DFT results

* SnSi3Ge4 [Cm], +1.6% biaxial strain in the (001) plane, other dimensions held: GFN1-xTB (tight binding) energy relative to the unstrained cell 6.399 meV/atom, mean in-plane stress, positive in tension 2.545 GPa